Calculated properties

formula; symmetry; system; method; result
Ni₃In₂Bi₅; #12; -; r2SCAN+rVV10; E_f -0.07 eV atom⁻¹
NdTh₂Sb₃Te; #9; -; r2SCAN+rVV10; E_f -1.27 eV atom⁻¹
Bi₂Mo₃O₁₂ (dibismuth trimolybdenum dodecaoxide); #14; (010) surface; r2SCAN+rVV10; ionisation energy 7.74 eV
BaNi6Cr6GeO18; R-3; -; DFT-HSE06; "calculated Eg (direct) 3.85 eV; theoretical density 5.93 g/cm3; formation energy ΔEcp relative to the most competing phases 48 meV per atom"
Cs₃Cd₂VS₆; #15; start: HSE06; G0W0 from HSE06; "lowest direct HSE06+G0W0 bandgap 2.70 eV; excess of the smallest direct quasiparticle bandgap over the fundamental one in one-shot GW from HSE06 0.00 eV"
CoRuO₂(BO₃); #19; -; r2SCAN+U; "largest local moment 2.47 μ_B; magnetic polarization J 0.00 T; energy gain of the FM state over the most stable alternative spin configuration -157 meV per magnetic atom"
ordered Cd₀.₂Zn₀.₈O; #33; -; DFT-r2SCAN; "theoretical density 5.99 g/cm3; formation energy ΔEcp relative to the most competing phases 19 meV per atom; E_coh 3.66 eV atom⁻¹"
MgBeSi₂N₄; #82; -; r2SCAN+rVV10; magnetic moment 0.00 μ_B/atom
CoAgAs; #139; -; r2SCAN+rVV10; "theoretical density 8.23 g/cm3; formation energy ΔEcp relative to the most competing phases 301 meV per atom; E_coh 3.59 eV atom⁻¹; electronic DOS g(EF) 0.33 per eV per atom"
LaMoN3; C2/c; -; DFT-r2SCAN; calculated band gap Eg 2.41 eV
NiVTe₂; #53; -; DFT (LDA); calculated band gap Eg 0.00 eV
W2Re10C7; R-3m; -; DFT-r2SCAN; bulk modulus 419 GPa